Q: What does LDA give for Cd2MgZn5Te8 (Cm) (remark: doubtful: it includes the strain energy of another functional's geometry)?
A: The alloy formation enthalpy from the Pmm2 parent compounds CdZn3Te4 and CdMg3Te4 is 5.148 meV/atom.

Q: What does LDA give for Cd2Mg5ZnTe8 (Amm2, #38) (remark: doubtful: it includes the strain energy of another functional's geometry)?
A: The alloy formation enthalpy from the Pmm2 parent compounds CdZn3Te4 and CdMg3Te4 is 5.690 meV/atom.